## Fe2MoAl (Fm-3m)
DFT-r2SCAN results
nearest-neighbour bond length d(Fe–Al): 2.56 angstrom
nearest-neighbour bond length d(Fe–Mo): 2.56 angstrom

## Sr₂ZnSbS₅ (Cmc2₁)
DFT-r2SCAN results
nearest-neighbour bond length d(Zn–S): 2.26 angstrom
nearest-neighbour bond length d(Sb–S): 2.51 angstrom
nearest-neighbour bond length d(Sr–S): 2.93 angstrom

## HfPd₄Pt₃ (Immm)
DFT-r2SCAN results
dNN(Pt–Pt): 2.76 angstrom
nearest-neighbour bond length d(Pd–Pt): 2.77 angstrom
nearest-neighbour bond length d(Hf–Pd): 2.78 angstrom
dNN(Pd–Pd): 2.78 angstrom

## Ag₆ZnIn (P4/mmm)
DFT-r2SCAN results
dNN(Ag–Ag): 2.83 angstrom
nearest-neighbour bond length d(Ag–Zn): 2.86 angstrom
nearest-neighbour bond length d(Ag–In): 2.92 angstrom

## ZrMoSi (I4/mmm)
DFT-r2SCAN results
nearest-neighbour bond length d(Mo–Si): 2.67 angstrom
nearest-neighbour bond length d(Zr–Si): 2.75 angstrom

## C₁₃H₁₀O₃S₄ (P1̄)
r2SCAN+rVV10 results
nearest-neighbour bond length d(C–H): 1.08 angstrom
nearest-neighbour bond length d(C–O): 1.21 angstrom
dNN(C–C): 1.34 angstrom
nearest-neighbour bond length d(C–S): 1.70 angstrom

## Na3UPu2S6 (C2/m)
DFT-r2SCAN results
nearest-neighbour bond length d(U–S): 2.79 angstrom
nearest-neighbour bond length d(Pu–S): 2.81 angstrom
nearest-neighbour bond length d(Na–S): 2.94 angstrom

## V₅Si₄ (P4₁2₁2)
DFT-r2SCAN results
nearest-neighbour bond length d(V–Si): 2.36 angstrom

## Y5GaS9 (P-1)
r2SCAN+rVV10 results
nearest-neighbour bond length d(Ga–S): 2.25 angstrom
nearest-neighbour bond length d(Y–S): 2.67 angstrom

## Tl₃La₂DyTe₆ (C2/m)
r2SCAN+rVV10 results
nearest-neighbour bond length d(Dy–Te): 3.10 angstrom
nearest-neighbour bond length d(La–Te): 3.22 angstrom
nearest-neighbour bond length d(Tl–Te): 3.43 angstrom

## NbNi₂Rh (Pmmn)
DFT-r2SCAN results
nearest-neighbour bond length d(Ni–Rh): 2.57 angstrom
nearest-neighbour bond length d(Nb–Ni): 2.63 angstrom

## VCl₅ (P1̄)
r2SCAN+rVV10 results
nearest-neighbour bond length d(V–Cl): 2.15 angstrom

## ScZrCu₄Ga₂ (P6̄m2)
DFT-r2SCAN results
nearest-neighbour bond length d(Cu–Ga): 2.48 angstrom
nearest-neighbour bond length d(Sc–Cu): 2.69 angstrom
nearest-neighbour bond length d(Zr–Cu): 2.72 angstrom

## K2TlNbO4 (Fmm2)
DFT-r2SCAN results
nearest-neighbour bond length d(Nb–O): 1.84 angstrom
nearest-neighbour bond length d(Tl–O): 2.60 angstrom
nearest-neighbour bond length d(K–O): 2.63 angstrom

## Na₃Ce₂PaSe₆ (C2/m)
r2SCAN+rVV10 results
nearest-neighbour bond length d(Pa–Se): 2.92 angstrom
nearest-neighbour bond length d(Ce–Se): 2.99 angstrom
nearest-neighbour bond length d(Na–Se): 2.99 angstrom

## NiMn(OH)₂Cl₂ (P3m1)
r2SCAN+U+rVV10 results
nearest-neighbour bond length d(O–H): 0.97 angstrom
nearest-neighbour bond length d(Ni–O): 2.11 angstrom
nearest-neighbour bond length d(Mn–O): 2.14 angstrom
nearest-neighbour bond length d(Ni–Cl): 2.44 angstrom
nearest-neighbour bond length d(Mn–Cl): 2.57 angstrom

## Ba₆Te₅ (C2/m)
r2SCAN+rVV10 results
nearest-neighbour bond length d(Ba–Te): 3.43 angstrom

## YThPt₆ (P4/mmm)
DFT-r2SCAN results
dNN(Pt–Pt): 2.91 angstrom
nearest-neighbour bond length d(Y–Pt): 2.91 angstrom
nearest-neighbour bond length d(Th–Pt): 2.94 angstrom

## ordered Na₀.₅Li₀.₅F (R3̄m)
DFT-r2SCAN results
nearest-neighbour bond length d(Li–F): 2.08 angstrom
nearest-neighbour bond length d(Na–F): 2.24 angstrom

## Tl₂UOs₃O₁₂ (R3̄m)
DFT-r2SCAN results
nearest-neighbour bond length d(Os–O): 1.88 angstrom
nearest-neighbour bond length d(U–O): 2.09 angstrom
nearest-neighbour bond length d(Tl–O): 2.83 angstrom

## Sr₅Bi₃N (I4/mcm)
r2SCAN+rVV10 results
nearest-neighbour bond length d(Sr–N): 2.35 angstrom
dNN(Bi–Bi): 3.09 angstrom
nearest-neighbour bond length d(Sr–Bi): 3.38 angstrom

## Rb3Tl3SnO8 (R-3m)
DFT-r2SCAN results
nearest-neighbour bond length d(Sn–O): 2.11 angstrom
nearest-neighbour bond length d(Tl–O): 2.27 angstrom
nearest-neighbour bond length d(Rb–O): 2.86 angstrom

## Ti₁₂In₃Ge (Pmmm)
DFT-r2SCAN results
dNN(Ti–Ti): 2.52 angstrom
nearest-neighbour bond length d(Ti–Ge): 2.81 angstrom
nearest-neighbour bond length d(Ti–In): 2.90 angstrom

## CaCO₃ (Pnma)
DFT-r2SCAN results
nearest-neighbour bond length d(C–O): 1.28 angstrom
nearest-neighbour bond length d(Ca–O): 2.36 angstrom

## Ca₂MnZrO₆ (P2₁/c)
r2SCAN+U results
nearest-neighbour bond length d(Mn–O): 1.91 angstrom
nearest-neighbour bond length d(Zr–O): 2.07 angstrom
nearest-neighbour bond length d(Ca–O): 2.35 angstrom

## Pt3In2Ga2 (C2/m)
DFT-r2SCAN results
nearest-neighbour bond length d(Pt–Ga): 2.53 angstrom
nearest-neighbour bond length d(Pt–In): 2.70 angstrom

## C₇H₇BN₂O (P2₁/c)
r2SCAN+rVV10 results
nearest-neighbour bond length d(H–O): 0.99 angstrom
nearest-neighbour bond length d(H–N): 1.02 angstrom
nearest-neighbour bond length d(C–H): 1.08 angstrom
nearest-neighbour bond length d(C–N): 1.30 angstrom
nearest-neighbour bond length d(B–O): 1.37 angstrom
dNN(C–C): 1.38 angstrom

## Y₂ScAg (P4mm)
DFT-r2SCAN results
nearest-neighbour bond length d(Sc–Ag): 2.93 angstrom
nearest-neighbour bond length d(Y–Ag): 3.19 angstrom
nearest-neighbour bond length d(Y–Sc): 3.44 angstrom

## Mg2Au8Ge (Immm)
DFT-r2SCAN results
nearest-neighbour bond length d(Au–Ge): 2.53 angstrom
nearest-neighbour bond length d(Mg–Au): 2.79 angstrom
dNN(Au–Au): 2.82 angstrom

## Pt₂AgAu₉ (P4/mmm)
DFT-r2SCAN results
dNN(Au–Au): 2.87 angstrom
nearest-neighbour bond length d(Pt–Au): 2.87 angstrom
nearest-neighbour bond length d(Ag–Au): 2.90 angstrom

## Fe₃Rh₃Pt₂ (Pmmm)
DFT-r2SCAN results
nearest-neighbour bond length d(Fe–Rh): 2.61 angstrom
nearest-neighbour bond length d(Fe–Pt): 2.63 angstrom
nearest-neighbour bond length d(Rh–Pt): 2.70 angstrom

## AgPd₃Cl₈ (C2/m)
r2SCAN+rVV10 results
nearest-neighbour bond length d(Pd–Cl): 2.30 angstrom
nearest-neighbour bond length d(Ag–Cl): 2.44 angstrom